Calculated properties

| compound | space group | system | method | remark | result | lab value |
|---|---|---|---|---|---|---|
| trigonal In3NAs2 | P3m1 | germanium replacing arsenic (site 1 of 2), 12.5% Ge doping | LDA | - | lattice parameter along the a axis 3.967 Å; unit-cell parameter c 10.08 Å; mean dopant–neighbour distance over the 4 closest atoms 2.548 Å; relative variation of the volume per atom -0.387 % | - |
| α-molybdenum diboride(11-20) | P6/mmm | film 13.6 angstroms in thickness | r²SCAN | - | mean distance to the closest neighbouring atom 1.950 Å; slab thickness between the outermost nuclei 12.25 Å; min. internuclear distance 1.689 Å | - |
| orthorhombic Ti2ZrPb3O9 | Pmm2 | - | GGA-PBEsol | - | lattice parameter along the a axis 3.963 Å; unit-cell parameter b 11.79 Å; unit-cell parameter c 4.272 Å | - |
| C15 Fe2Hf | Fd-3m | zirconium replacing hafnium, 12.5% Zr doping | LDA | - | mean density of states in a window of roughly ±0.4 eV centred on EF 0.960 states/eV per atom; spin polarization near the Fermi level -10.08 %; total spin moment ms of the cell 24.53 Bohr magnetons; maximum local spin moment 1.724 Bohr magnetons | - |
| BiSbSeTe2 | R3m | sheet, 2 layers | HSE06@PBE | doubtful | E_vac − E_CBM 4.42 eV | - |
| BiSbFe2O6 | R3 | Pb substituting for Fe (6-fold site), 1 in 8 | GGA-PBE | - | total spin moment ms of the cell 4.004 Bohr magnetons; maximum local spin moment 3.758 Bohr magnetons | - |
| rock-salt TiN | Fm-3m | (001) surface, 12.7 Å film | GGA-PBE | - | mean density of states in a window of roughly ±0.2 eV centred on EF 0.367 states/eV per atom | - |
| tetragonal Zn4Se2TeS(100) | I-42m | film 11.4 angstroms in thickness | r²SCAN | - | valence band maximum below the vacuum level 4.82 eV | - |
| orthorhombic Co2CaO4 | Cmcm | - | LDA | - | lattice parameter along the a axis 2.897 Å; unit-cell parameter b 9.328 Å; unit-cell parameter c 9.346 Å | - |
| orthorhombic WCrLa4O12 | Amm2 | - | PBEsol+U | doubtful | hole effective mass (harmonic mean over directions) 2.181 mₑ | - |
| orthorhombic Ti3Hf3N4O6 | Amm2 | neutral antisite hafnium on the titanium sublattice (next to 2 N and 4 O), vs. pure elements, 48 atoms/cell | GGA-PBEsol | doubtful: it includes the strain energy of another functional's geometry | defect formation enthalpy ΔHf -1.39 eV | - |
| orthorhombic Al5CuW2 | Cmmm | nickel replacing copper, +1.6% biaxial strain in the (110) plane, 1/4 doping | r²SCAN | doubtful: it includes the strain energy of another functional's geometry | ΔE_sub 0.12 eV | - |
| ReMoS4 | - | 2D form | GGA-PBE | - | vacuum work function 4.50 eV | - |
| zinc blende aluminum nitride(110) | - | film 6.2 angstroms in thickness | GGA-PBE | - | E_vac − E_CBM 3.27 eV | AlN (P63mc): electron affinity = 1.9 eV |
| willemite-II Si3N4 | I-43d | neutral H interstitial, 28-atom cell | LDA | - | maximum host-atom displacement 0.091 Å | - |
| monoclinic HfTiO4 (hafnium titanate) | Pc | (010) slab, film 10.0 angstroms in thickness | GGA-PBEsol | - | valence band maximum below the vacuum level 7.42 eV | - |
| cubic NiSi2 (nickel disilicide) | Fm-3m | - | GFN1-xTB (tight binding) | - | Voigt–Reuss–Hill shear modulus 8.59 GPa; Hill-averaged Young's modulus 25.04 GPa; single-crystal elastic constant C11 101.7 GPa; single-crystal elastic constant C12 96.72 GPa; single-crystal elastic constant C44 18.44 GPa | - |
| rhombohedral NbTaC2(11-20) | R-3m | film 4.7 angstroms in thickness | WC | - | mean density of states in a window of roughly ±0.2 eV centred on EF 0.577 states/eV per atom | - |
| monoclinic SnGeSi6 | Cm | - | GGA-PBEsol | - | transverse acoustic velocity vT in polycrystalline form 3.930 km/s; θD^el 463.9 K | - |
| tetragonal ZrHf3O8 | I-42m | neutral antisite zirconium on the hafnium sublattice (site 2 of 2), vs. pure elements, 24 atoms/cell | GGA-PBEsol | doubtful | defect formation enthalpy ΔHf 0.30 eV | - |
| rhombohedral NbTi3N4(11-20) | R-3m | film 7.4 angstroms in thickness | PET-OMat-S (machine-learned potential) | - | γ_surf 2.40 J/m2 | - |
| CdBiO2Br | P21/m | - | MACE-MPA-0+D3(BJ) (machine-learned potential) | - | average volume per atom 20.1 Å3/atom | - |
| monoclinic Zr3Hf2S10 | C2/m | 2D form, layer number N = 1 | vdW-DF-cx | - | E_vac − E_CBM 5.23 eV | - |
| tetragonal RuTiCa2O6 | P4/mmm | - | SevenNet-l3i5 (machine-learned potential) | - | E_form -2.38 eV atom⁻¹ | - |
| L12 Pt3Ti(111) | - | film 9.0 angstroms in thickness | GGA-PBEsol | - | mean distance to the closest neighbouring atom 2.625 Å; slab thickness between the outermost nuclei 6.753 Å; min. internuclear distance 2.586 Å | - |
| cubic La4PN3 | Pm-3m | - | PET-OMAD-S (machine-learned potential) | - | bulk modulus K 141 GPa | - |
| tetragonal Cu2SrSb2(100) | P4/nmm | film 4.6 angstroms in thickness | MACE-MPA-0 (machine-learned potential) | - | γ_surf 0.52 J/m2 | - |
| cubic PtTiSi(110) | F-43m | film 10.4 angstroms in thickness | GGA-PBE | - | γ_surf 2.06 J/m2 | - |
| B1 sodium bromide(110) | - | film 8.4 angstroms in thickness | r²SCAN | - | valence band maximum below the vacuum level 6.33 eV | - |
| ferroelectric lithium niobate(11-20) | R3c | film 10.3 angstroms in thickness | RPBE | - | calculated band gap Eg 3.13 eV | bulk LiNbO3 (trigonal, R3c): band gap = 4.0 eV |
| Zr3TiN2 | Amm2 | Ta substituting for Zr (site 2 of 2), 1 in 12 | GGA-PBE | - | lattice parameter along the a axis 3.228 Å; unit-cell parameter b 7.612 Å; unit-cell parameter c 7.352 Å; mean dopant–neighbour distance over the 3 closest atoms 2.186 Å; relative variation of the volume per atom -1.230 % | - |
| orthorhombic Al2Ti(001) | Cmcm | film 7.5 angstroms in thickness | r²SCAN | - | vacuum work function 4.25 eV | - |